First-principles data

With r2SCAN meta-GGA, we obtain for PbHf2B3 (P-3m1, No. 164) a ΔHf of -0.8 eV/atom.
With r2SCAN meta-GGA, we obtain for Al3Co5Ge2 (R-3m, No. 166) a ΔHf of -0.3 eV/atom.
Calculations on Co5Ge2Sb (I4/mcm, No. 140) with r2SCAN meta-GGA yield a ΔHf of 0.1 eV/atom.
Calculations on Al5Ni4 (I4/mmm, No. 139) with r2SCAN meta-GGA yield a ΔHf of -0.6 eV/atom.
With r2SCAN meta-GGA, we obtain for Zn3Be4O7 (P21) a ΔHf of -2.4 eV/atom.
With HSE06 hybrid DFT, we obtain for ZnCa2Ba6Se3O18 (P-3m1, No. 164) a ΔHf of -2.1 eV/atom.
With r2SCAN+rVV10, we obtain for CuAu-I-type GaSb0.5As0.5 a ΔHf of -0.3 eV/atom.
With HSE06 hybrid DFT, we obtain for Sr2ZnO3 (C2/c) a ΔHf of -2.3 eV/atom.